Computed values

Task: estimate the r2SCAN on HSE06 geometries result for the Al–N complex (Al$_{\mathrm{Ge}}$–N$_{\mathrm{O}}$) in quartz-type GeO$_{2}$ (charge 0, spin 1, about C1 symmetry, nucleus: O with 2 Ge at 1.73 to 1.74 Å, 2.68 Å from the atom with the most spin).
Answer: quadrupole coupling eQVzz/h of ¹⁷O -7.19 MHz and net spin on the atom (in its Voronoi cell) 0.032 electrons

Q: What does r2SCAN on HSE06 geometries give for the Sn–Ti complex (Sn$_{\mathrm{Hf}}$–Ti$_{\mathrm{Hf}}$) in m-HfO$_{2}$ (charge -1, spin 1/2, about C1 symmetry, nucleus: O with 3 Hf at 2.11 to 2.22 Å and 1 Ti at 2.19 Å, 2.19 Å from the atom with the most spin) (remark: the sign means little, as η is near 1)?
A: The quadrupole coupling eQVzz/h of ¹⁷O is 0.66 MHz.

Task: estimate the r2SCAN on HSE06 geometries result for the C–Sr complex (C$_{\mathrm{O}}$–Sr$_{\mathrm{Zr}}$) in baddeleyite (O$_{2}$Zr) (charge -1, spin 1/2, on the O site with 3 Zr at a mean 2.09 Å, about C1 symmetry, nucleus: O with 1 C at 1.44 Å and 3 Zr at 2.22 to 2.25 Å, 1.44 Å from the atom with the most spin).
Answer: quadrupole coupling eQVzz/h of ¹⁷O -6.91 MHz and net spin on the atom (in its Voronoi cell) 0.076 electrons

Q: What does r2SCAN on HSE06 geometries give for the La–vacancy complex (La$_{\mathrm{Al}}$–v$_{\mathrm{O}}$) in corundum (Al$_{2}$O$_{3}$) (charge +1, spin 1/2, about C1 symmetry, nucleus: O with 4 Al at 1.85 to 1.98 Å, 1.95 Å from the atom with the most spin)?
A: The quadrupole coupling eQVzz/h of ¹⁷O is 2.52 MHz and the net spin on the atom (in its Voronoi cell) is 0.053 electrons.

Task: estimate the r2SCAN on HSE06 geometries result for Ga at the Mg position (Ga$_{\mathrm{Mg}}$) in magnesium oxide MgO (space group Fm$\bar{3}$m, #225) (charge 0, spin 1/2, about Oh symmetry, nucleus: O with 6 Mg at 2.10 to 2.11 Å, 4.71 Å from the atom with the most spin, mean of 24 alike) (remark: this charge is never the stable one).
Answer: quadrupole coupling eQVzz/h of ¹⁷O 0.12 MHz and net spin on the atom (in its Voronoi cell) 0.002 electrons

Q: What does DFT-HSE06 give for La at the Zr position (La$_{\mathrm{Zr}}$) in zircon-type O$_{4}$SiZr (charge +1, spin 1, about C1 symmetry, nucleus: O with 1 Si at 1.66 Å and 2 Zr at 2.20 to 2.30 Å, 2.26 Å from the atom with the most spin) (remark: the defect's images may have set the spin's place; the sign means little, as η is near 1)?
A: The quadrupole coupling eQVzz/h of ¹⁷O is 4.18 MHz and the field-gradient asymmetry η is 0.94.

Task: estimate the r2SCAN on HSE06 geometries result for the Al–N complex (Al$_{\mathrm{Y}}$–N$_{\mathrm{O}}$) in bixbyite O$_{3}$Y$_{2}$ (charge 0, spin 1/2, on the Y site with 6 O at a mean 2.28 Å, about C1 symmetry, nucleus: O with 4 Y at 2.22 to 2.31 Å, 4.69 Å from the atom with the most spin) (remark: the sign means little, as η is near 1).
Answer: quadrupole coupling eQVzz/h of ¹⁷O 0.89 MHz

Task: estimate the r2SCAN on HSE06 geometries result for the In–Zn complex (In$_{\mathrm{Ga}}$–Zn$_{\mathrm{Ga}}$) in β-Ga$_{2}$O$_{3}$ (space group C2/m, #12) (charge 0, spin 1/2, on the Ga site with 4 O at a mean 1.84 Å and the Ga site with 6 O at a mean 2.00 Å, about Cs symmetry, nucleus: O with 1 Zn at 2.02 Å and 2 Ga at 2.05 Å, with the most spin).
Answer: quadrupole coupling eQVzz/h of ¹⁷O -10.9 MHz and net spin on the atom (in its Voronoi cell) 0.731 electrons

Task: estimate the r2SCAN on HSE06 geometries result for Ir on In's site in bixbyite In2O3 (space group Ia-3) (charge +2, spin 1, on the In site with 6 O at a mean 2.18 Å, about Ci symmetry, nucleus: O with 4 In at 2.10 to 2.28 Å, 4.01 Å from the atom with the most spin, mean of 2 alike).
Answer: quadrupole coupling eQVzz/h of ¹⁷O -1.46 MHz and net spin on the atom (in its Voronoi cell) 0.033 electrons

Q: What does r2SCAN on HSE06 geometries give for the Al–Zr complex (Al$_{\mathrm{Si}}$–Zr$_{\mathrm{Si}}$) in low quartz (O$_{2}$Si) (charge 0, spin 1/2, about C1 symmetry, nucleus: O with 2 Si at 1.61 to 1.62 Å, 4.75 Å from the atom with the most spin) (remark: HSE06, which gave the structure, may spread the hole too far)?
A: The quadrupole coupling eQVzz/h of ¹⁷O is -4.71 MHz and the net spin on the atom (in its Voronoi cell) is 0.033 electrons.

Task: estimate the DD-PBE0 on HSE06 geometries result for the Al–H complex (Al$_{\mathrm{Si}}$–H$_{\mathrm{i}}$) in hafnon (HfO$_{4}$Si) (charge +1, spin 1/2, about C1 symmetry, nucleus: O with 1 Si at 1.63 Å and 2 Hf at 2.11 to 2.31 Å, 2.83 Å from the atom with the most spin) (remark: the sign means little, as η is near 1).
Answer: quadrupole coupling eQVzz/h of ¹⁷O 2.95 MHz

Q: What does r2SCAN on HSE06 geometries give for the Al–F complex (Al$_{\mathrm{Ti}}$–F$_{\mathrm{O}}$) in rutile O$_{2}$Ti (charge +1, spin 1/2, about C1 symmetry, nucleus: O with 3 Ti at 1.90 to 2.01 Å, 2.79 Å from the atom with the most spin, mean of 2 alike)?
A: The quadrupole coupling eQVzz/h of ¹⁷O is 1.32 MHz and the net spin on the atom (in its Voronoi cell) is 0.027 electrons.